First-principles data

We ran ωB97M(2) with measured sublimation enthalpies on the reaction Ir(MeCp)(cod)(g) + 75/2 H2O2(g) → Ir(s) + 14 CO2(g) + 47 H2O(g) (cod: 1,5-cyclooctadiene) (remark: the same calculation in ωB97M-V missed its lab check) and found that its reaction enthalpy at 298 K is -123.40 eV.